crystal  space group  case  functional  remark  result
amorphous indium gallium zinc oxide with an atomic ratio of In:Ga:Zn = 1:2:1  -  Zn atom (bonded to 4 O; 3.62 Å from the defect) at an O vacancy (charge +2; the missing O was bonded to 3 Ga; nearest metals Ga at 2.5 Å, Ga at 2.6 Å, Ga at 2.8 Å, Zn at 3.5 Å and Ga at 3.6 Å)  r²SCAN  not checked against measurements; a learned potential made the glass; includes a lasting rearrangement of the glass; without the cell's charged background, about 0.2 eV higher per unit of positive charge; with the core hole its sign may differ  Zn 1s binding energy shift in the initial-state approximation, relative to the Zn mean in the pristine film -0.24 eV; Zn 1s BE shift (initial state only, same atom, defective minus pristine) 0.07 eV
otherwise Cl-covered Si(001)-2×1  -  reaction SbH3(g) → SbH2* + H* (dissociative adsorption) at the two atoms of one dimer (bare Si and bare Si), 2.36 nm² cell  transition-state theory on RPBE//r2SCAN+rVV10  r2SCAN+rVV10 missed its lab check on barriers  log10 of the reaction rate per free site (s⁻¹) from the gas phase at 1 Torr and 1000 °C 2.2; log10 k for the surface reaction of the adsorbed reactant (k in s⁻¹, 400 °C) 10.0; log10 k for the surface reaction of the adsorbed reactant (k in s⁻¹, 600 °C) 10.7; log10 k for the surface reaction of the adsorbed reactant (k in s⁻¹, 800 °C) 11.1; log10 k for the surface reaction of the adsorbed reactant (k in s⁻¹, 1000 °C) 11.4
gaseous Ta(NtBu)H2  -  name: (tert-butylimido)dihydridotantalum  ωB97M-V//ωB97X-D3(BJ)  a ground state's spin is unsure  Ta 5d weight in the excess-electron MO of the relaxed anion 99 %; rms radius of the added electron's orbital at the anion equilibrium geometry 1.4 Å
oxygen vacancy near the HfO2/Si(001) interface  -  3.2 Å into the amorphous HfO2 from interface 2, the lower (001) face of Si against HfO2, at a site bonded to 3 Hf  HSE06  one site in one model; not converged with the cell's size; a lower structure may be missing; this method missed its lab check  Hubbard U of the defect level, U_eff, with q = +1 as the middle charge state 0.75 eV
ruthenium  Fm-3m, No. 225  Ni_Ru at the ISF on the (111) plane  PBEsol on r2SCAN geometries  not checked against measurements  segregation energy at the site closest to the fault plane (negative = bound) 0.207 eV; ΔE_seg (most favorable site near the fault, negative = segregation favored) -0.033 eV
gaseous RhCp(NMe3)⁻  -  doublet, anion of: (cyclopentadienyl)(trimethylamine)rhodium  PBE0-D3(BJ)//ωB97X-D3(BJ)  a ground state's spin is unsure; the ion is at best metastable  electronic energy of the S = 3/2 state relative to the S = 1/2 state 0.24 eV
α-quartz SiO2  P3221  C on Si's site next to C on Si's site, charge +1, spin 1/2, about C1 symmetry, nucleus: C with 3 O at 1.27 to 1.28 Å, part of the defect, 3.99 Å from the atom with the most spin  r2SCAN on HSE06 geometries  -  local spin population from Voronoi analysis 0.000 electrons
alpha-alumina  -  interstitial Cu atom (Cu_i), in its lowest form at each charge  HSE06  the supercell may bias an open shell's anisotropy; not checked against measurements  change in defect formation energy at -1.5% volumetric strain under hydrostatic deformation, charge state +3, Fermi level at the VBM 350 meV; change in defect formation energy at +1.5% volumetric strain under hydrostatic deformation, charge state +3, Fermi level at the VBM -340 meV; formation enthalpy change of the defect in charge state +3 with -2% equibiaxial strain in the (001) plane, Fermi energy at the valence-band edge 561 meV; formation enthalpy change of the defect in charge state +3 with +2% equibiaxial strain in the (001) plane, Fermi energy at the valence-band edge 131 meV; strain-induced shift in formation energy for the lowest-energy defect orientation, uniaxial stress along [100], -1% strain, q = +3, E_F = E_VBM 98 meV; strain-induced shift in formation energy for the lowest-energy defect orientation, uniaxial stress along [100], +1% strain, q = +3, E_F = E_VBM 22 meV